Simulation summary

According to HSE06 with spin-orbit coupling, Cs$_2$CuNbSe$_4$ (Fddd) has a theoretical band gap of 2.50 eV. At the r2SCAN+rVV10 level, the (010) surface of Ga$_3$Rh(NO$_2$)$_4$(NO$_3$)$_{16}$ (P1) (remark: perhaps lowered by a distortion) shows a γ$_{surf}$ of 0.22 J/m2. According to r2SCAN, the (001) surface of Ca$_3$Zr$_2$O$_7$ (Cmcm) has a γ$_{surf}$ of 1.16 J/m2. At the RPBE level, the (10$\bar{1}$) surface of MnFe$_3$Ga$_2$ (C2/c) shows an E$_{ads}$(O) from RPBE of -0.289 eV. According to HSE06 with spin-orbit coupling where it matters, over all directions, InOF (Pmn21) has an electron effective mass of 0.30 m₀. According to r2SCAN, CuGeAsS (Pca21) has a crystallographic density D$_x$ of 5.03 g/cc, an E$_{compound}$ − E$_{competing}$ phases of 21 meV atom⁻¹ and an E$_{coh}$ of 3.64 eV atom⁻¹. At the r2SCAN level, Nb5Ni4P4 (I4/m) shows a crystallographic density D$_x$ of 7.90 g/cc, an E$_{compound}$ − E$_{competing}$ phases of -49 meV atom⁻¹, an E$_{coh}$ of 5.87 eV atom⁻¹ and a DOS at E$_F$ of 0.41 per eV per atom. At the revTPSS level, Sc$_3$GeN$_2$ (P6$_3$/mmc) shows a formation energy per atom of -1.66 eV atom⁻¹.